Crystal  Symmetry  Theory  Result
Sc₄Zr₂Co₂N  No. 12  DFT (r2SCAN)  E_form -0.6 eV per atom
RuIn₃₂As₇P₂₄(011̄) surface  No. 1  r2SCAN+rVV10  γ_surf 0.8 J/m^2